Simulation summary

PET-OMAD-S (machine-learned potential) run on Ti5V2C2N5 [R3m], biaxial ε∥ = +3%, (0001) plane finished: E_strained − E_unstrained = 24.77 meV per atom, average in-plane stress (tensile positive) = 13.83 GPa
PET-OMat-S (machine-learned potential) run on LiZnSb [P63mc], -1.2% uniaxial strain along [010] finished: E_strained − E_unstrained = 0.571 meV per atom, tension-positive uniaxial stress = -0.724 GPa
DFT (r2SCAN) run on Cu2InAlO4 [C2/m], -0.5% biaxial strain in the (001) plane finished: E_strained − E_unstrained = 0.569 meV per atom, average in-plane stress (tensile positive) = -1.553 GPa
PET-MAD-S 1.6 (machine-learned potential) run on monoclinic Cu6Sn5, biaxial ε∥ = +1%, (001) plane finished: E_strained − E_unstrained = 1.493 meV per atom, average in-plane stress (tensile positive) = 1.328 GPa
DFT (LDA) run on Ca2SnSb (calcium tin antimonide) [Amm2], biaxial ε∥ = +1.6%, (010) plane (remark: doubtful) finished: E_strained − E_unstrained = 3.579 meV per atom
DFT (LDA) run on In4GaAlAs6 [P3m1], +0.8% biaxial strain in the (0001) plane finished: E_strained − E_unstrained = 1.299 meV per atom, average in-plane stress (tensile positive) = 1.032 GPa
PET-OMat-S (machine-learned potential) run on ordered Hf0.4Ti0.6N [C2/m], under uniaxial strain of +2.25% in the [001] direction finished: E_strained − E_unstrained = 5.230 meV per atom, tension-positive uniaxial stress = 7.068 GPa
PET-OMat-S (machine-learned potential) run on HfSi3O8 [P2], +0.75% biaxial strain in the (001) plane finished: E_strained − E_unstrained = 1.513 meV per atom, average in-plane stress (tensile positive) = 3.622 GPa